Computed values

Calculations on Bi substituting for Pb in PbRu2TiO6 (R3) (1 in 4) with PBEsol yield a D(E) averaged from about 0.4 eV below to about 0.4 eV above E_F of 0.568 states/eV per atom, a spin polarisation in the vicinity of the Fermi level of -33.89 %, a total spin magnetic moment of the cell of 6.826 Bohr magnetons and a maximum atom-resolved spin moment of 0.600 Bohr magnetons.